Simulation summary

Within RPA@r²SCAN, VPdAl₂ (#123) is found to have a formation energy of -0.52 eV per atom.
CuSnBi (#216) was studied in rSCAN, where its formation energy equals 0.16 eV per atom.
Within HSE06, La8Se3S9 (Pm) is found to have a formation energy of -2.40 eV per atom.
HfSTe (#156) was studied in r²SCAN+D3(BJ), where its formation energy equals -1.42 eV per atom.
Within HSE06, CaNiS₂ (#63) is found to have a formation energy of -1.33 eV per atom.
Within SCAN+rVV10, InGa3S4Te2 (P1) is found to have a formation energy of -0.60 eV per atom.
Within r2SCAN, CaSWO6 (P3) is found to have a formation energy of -2.21 eV per atom.
Within TM, V₅Si (#166) is found to have a formation energy of -0.20 eV per atom.